r²SCAN with HSE06 band edges gives Co_Si in zincblende GeSi a ZPL (e⁻ capture at q = 0) of 0.61 eV, a relaxation energy for electron capture in charge state 0 of 0.15 eV, a mean phonon energy ħω for electron capture at q = 0 of 32 meV, a Huang–Rhys factor S (lower bound, electron capture, q = 0) of 4.8, a classical barrier for electron capture by multiphonon emission at a center of charge 0 of 0.34 eV and a luminescence peak if a centre of charge 0 captures an electron radiatively of 0.45 eV.